[rev-vdW-DF2] HCHO(ads) → CH2(ads) + O(ads) on Me-amd-precovered (3.1 nm⁻²) Ru(0001), 1.59 nm² cell, Me-amd: N,N'-dimethylacetamidinate: dTS(C-O), breaking bond = 1.96 Å, ν_imag of the transition state (magnitude, slab frozen) = 463 cm^-1, Bader charge on the adsorbate in the transition state (net) = -0.98 e, E_ZPE(TS) − E_ZPE(IS) = -0.01 eV
[rev-vdW-DF2] decomposition of surface-bound CHCC(O)CHCHCC to surface-bound CHCCCHCHCC and oxygen adatom on Rh(100): dTS(C-O), breaking bond = 2.04 Å, ν_imag of the transition state (magnitude, slab frozen) = 361 cm^-1, Bader charge on the adsorbate in the transition state (net) = -1.38 e, E_ZPE(TS) − E_ZPE(IS) = -0.08 eV